{"compound": "CaMn3Al9", "space_group": "C2/m", "method": "r²SCAN", "magnetization M [Bohr magnetons per atom]": 0.00}
{"compound": "Mn2Pt9Al", "space_group": "P4/mmm, no. 123", "method": "r²SCAN", "magnetization M [Bohr magnetons per atom]": 0.76}
{"compound": "Hf2Mn5AlB2", "space_group": "P4/mbm, no. 127", "method": "r²SCAN", "magnetization M [Bohr magnetons per atom]": 0.92}
{"compound": "SrIr3Cu2", "space_group": "P6/mmm, no. 191", "method": "r²SCAN", "magnetization M [Bohr magnetons per atom]": 0.00}